Calculated properties

compound; case; functional; remark; result
GaF₃(01-12) + 1 GaF₃ unit; ligand transfer F* + SiCl4 → Cl* + SiFCl3, which hands Cl to the added Ga atom (originally bonded to 6 F), 2.01 nm² surface cell; ωB97M-V//r²SCAN+rVV10; "r2SCAN+rVV10 missed its lab check on barriers; the barrier may be largely the molecule's release from another site"; "reaction barrier with respect to the adsorbed reactant 0.71 eV; E_TS − E_separated reactants 0.05 eV; transition-state energy relative to the adsorbed products 0.35 eV"
α-cristobalite SiO2(101) with 4.9 single silanols per nm²; "etch step (*O)SiF3 + HBr(g) → *OH + SiBrF3(g) (HBr breaking the last Si-O back bond; once the site has reacted with 2 HF), 1.63 nm² cell"; HSE06-D3(BJ)//r²SCAN+rVV10 with a ωB97M-V cluster correction; "r2SCAN+rVV10 missed its lab check on barriers; a higher saddle may lie on the way; the saddle covers only a later part of the step"; reaction barrier measured from the adsorbed initial state 1.28 eV
H-capped Ge(111) surface, one H per top-layer Ge atom; reaction Ge-H* + ZnEt2 → Ge-ZnEt* + C2H6 (ligand exchange on a hydrogen-ended surface), 1.25 nm² surface cell; ωB97M-V//r²SCAN+rVV10; not checked against measurements; "activation energy with respect to the adsorbed reactant 1.39 eV; E_TS − E(separated reactants) 0.94 eV; energy barrier of the reverse surface reaction, from adsorbed products 2.42 eV; effective energy barrier including the desorption step (largest climb from any state to any later state) 1.39 eV"
SnF₄(001) surface; "ligand transfer F* + BCl3 → Cl* + BFCl2, which hands Cl to a top Sn atom (originally bonded to 6 F; already with 1 Cl in place of as many F), 1.65 nm² surface cell"; HSE06-D3(BJ)//r²SCAN+rVV10; r2SCAN+rVV10 missed its lab check on barriers; "reaction barrier with respect to the adsorbed reactant 0.92 eV; E_TS − E_separated reactants 0.63 eV; transition-state energy relative to the adsorbed products 0.12 eV"
ZnF₂(110) + 1 ZnF₂ unit; ligand transfer F* + AlCl(CH3)2 → Cl* + AlF(CH3)2, which hands Cl to the added Zn atom (originally bonded to 5 F), 1.65 nm² surface cell; rev-vdW-DF2//r²SCAN+rVV10; "r2SCAN+rVV10 missed its lab check on barriers; a higher saddle may lie on the way"; "reaction barrier with respect to the adsorbed reactant 0.28 eV; E_TS − E_separated reactants -1.87 eV; transition-state energy relative to the adsorbed products 0.41 eV"
(100) silicon with a 2×1 dimer reconstruction and every dimer atom singly Cl-terminated; "etch step (*Si)2(*SiCl)SiCl → the surface without it + SiCl2(g) (SiCl2 leaving, with its neighbour's Cl; doped with As; As in place of a subsurface Si, two bonds from the site), 1.18 nm² surface cell"; r²SCAN+rVV10; "this method missed its lab check on barriers; a state is metallic, and so sensitive to the k-mesh; for the first to leave a perfect terrace; for very heavy doping, and the dopant's effect is uncertain by about 0.1 eV; the products lie above the transition state; the saddle covers only part of the step"; "reaction barrier height 1.69 eV; overall E_a (max. rise from any state to a later one, incl. desorption) 4.97 eV"
bare a-HfO₂; "etch step *HfF + HF(g) → *HfF-F + H (on 1 O), where F is shared with Hf (HF splitting its H-F bond; once the site has reacted with 1 HF), 1.19 nm² surface cell"; RPBE//r²SCAN+rVV10; "not checked against measurements; one patch of a glass that a learned potential made"; "reaction barrier with respect to the adsorbed reactant 0.60 eV; E_TS − E_separated reactants 0.44 eV; reverse barrier 0.16 eV"
fivefold-coordinated site on ScF₃(100); ligand transfer F* + Ga(CH3)3 → CH3* + GaF(CH3)2, which hands CH3 to a top Sc atom (originally bonded to 5 F), 1.62 nm² surface cell; HSE06-D3(BJ)//r²SCAN+rVV10; "r2SCAN+rVV10 missed its lab check on barriers; a lower path may exist"; "reaction barrier with respect to the adsorbed reactant 1.23 eV; E_TS − E_separated reactants -0.05 eV; transition-state energy relative to the adsorbed products 0.21 eV; overall activation barrier including product desorption (maximum energy increase from any state to a subsequent one) 2.80 eV"
fluorine-passivated β-Ga₂O₃(010) with 11.6 fluorine atoms per nm²; ligand transfer F* + B(CH3)3 → CH3* + BF(CH3)2, which hands CH3 to a top Ga atom (originally bonded to 3 F and 2 O), 1.37 nm² surface cell; RPBE//r²SCAN+rVV10; "r2SCAN+rVV10 missed its lab check on barriers; the surface is metastable, as it has a lower form"; "reaction barrier with respect to the adsorbed reactant 0.43 eV; E_TS − E_separated reactants 1.06 eV; transition-state energy relative to the adsorbed products 1.51 eV; overall activation barrier including product desorption (maximum energy increase from any state to a subsequent one) 1.06 eV"
(111)A-oriented InP with a clean 2×2 surface; "reaction H2O(g) → OH* + H* (dissociative adsorption; OH goes to the In atom and H to the P atom) at two bonded surface atoms (bare In and bare P), 1.80 nm² surface cell"; ωB97M-V//r²SCAN+rVV10; r2SCAN+rVV10 missed its lab check on barriers; "activation energy with respect to the adsorbed reactant 1.30 eV; E_TS − E(separated reactants) 0.77 eV; reverse barrier 1.07 eV"
clean InAs(001) with the β2(2×4) reconstruction; reaction H2O(g) → OH* + H* (dissociative adsorption) at the two atoms of one dimer (bare As and bare As), top-layer dimer, 2.96 nm² cell; RPBE//r²SCAN+rVV10; "r2SCAN+rVV10 missed its lab check on barriers; a higher saddle may lie on the way; the adsorbed state is at another site"; activation energy with respect to the adsorbed reactant 2.35 eV
otherwise clean 2×4-reconstructed GaP(001) with mixed (heteronuclear) dimers; "reaction AsH2C(CH3)3(g) + Cl* → AsHC(CH3)3* + HCl(g) (exchange with a surface group; the molecule's H atom bonds to the surface group's Cl atom, and the rest of the molecule stays on the surface) at a surface Ga atom, a neighbouring P is H-terminated, 2.36 nm² supercell"; r²SCAN+rVV10; "not checked against measurements; the barrier may be largely the molecule's release from another site"; "ΔE‡ relative to the adsorbed reactants 1.12 eV; barrier height measured from the separated reactants 0.03 eV; reverse energy barrier from the product state before desorption 0.18 eV; overall E_a (max. rise from any state to a later state, incl. desorption) 1.36 eV"